- NaBi₃O₈(401) slab (C2/m): r²SCAN+rVV10 (remark: may be polar) γ_surf 0.84 J/m²
- nickel monoboride(210) slab (Pnma), NM calculation: DFT (r2SCAN) γ_surf 1.69 J/m²
- ReSi₃P₃(0001) slab (R3m): DFT (r2SCAN) γ_surf 0.04 J/m²
- tetragonal tantalum(201) slab (P4₂/mnm): DFT (r2SCAN) γ_surf 2.83 J/m² [experiment: Ta (bcc, Im-3m): mean surface energy 2.8 J/m²]